formula & symmetry & theory & remark & wavenumber of the lowest-lying optical phonon at the Brillouin zone centre (negative if imaginary) [cm⁻¹] \\
\hline
KLaTi$_2$O$_6$ & Amm2, orthorhombic & PBEsol & doubtful & 36.72 \\
Cs$_2$LiInI$_6$ & P4/mmm, tetragonal & MACE-MPA-0 (machine-learned potential) & - & -29.71 \\